Calculated properties

Calculations on CaTaGe3 (space group P63/mmc) with r²SCAN yield a mean interband ε2 from 800 to 2500 nm of 25.
With r2SCAN + SOC, we obtain for LiLuSe2 (space group R-3m) a valence spin splitting of 0.00 meV, a valence spin splitting coefficient α of 0.00 eV Å, a conduction spin splitting of 0.00 meV and a conduction spin splitting coefficient α of 0.00 eV Å.
With r²SCAN, we obtain for La2NiPdC (space group P4/mmm) a states at the Fermi level per eV per atom of its element (La 5d) of 0.49, a states at the Fermi level per eV per atom of its element (La 4f) of 0.049, a states at the Fermi level per eV per atom of its element (Ni 3d) of 0.46, a states at the Fermi level per eV per atom of its element (Pd 4d) of 0.092 and a states at the Fermi level per eV per atom of its element (C 2p) of 0.20.
With HSE, we obtain for PrRb2S4Tm (space group P2/m) (remark: 4f levels left out) a computed least direct gap of 3.10 eV.